Task: estimate the HSE06 hybrid DFT result for the Bi–Te complex (Bi_Si–Te_Si) in diamond cubic Si (ground-state configuration in each charge state) (remark: a charge isn't stable at this strain).
Answer: strain-induced change in formation energy of the defect in charge state 0, most favourable orientation, (001) biaxial strain of +2% -458 meV